Computed values

Pca2₁ ZrO2 with 6.25% Sn on the cation sites, (001) film at -2% biaxial strain, one quasi-random Zr30Sn2O64 cell, single domain, axis 1 the long one and 3 along the polarization as counted from fluorite
functional: LDA
remark: not checked against measurements
elastic tensor component C11: 452 GPa
elastic tensor component C22: 395 GPa
elastic tensor component C33: 405 GPa
elastic tensor component C23: 151 GPa
elastic tensor component C13: 146 GPa
elastic tensor component C12: 208 GPa